| Compound | Method | Singlet–triplet gap (E_S − E_T) [eV] |
|---|---|---|
| NV (charge state −1, side C ×2, back Sn) in zinc-blende SiC under an applied strain of (+2, +0.6, 0)% | r2SCAN energies of spin-polarised determinants | 0.027 |
| neutral OV center in 3C-SiC with three Ge cap atoms under (+0.3, +0.3, −2)% strain | r2SCAN with broken-symmetry determinants | 0.20 |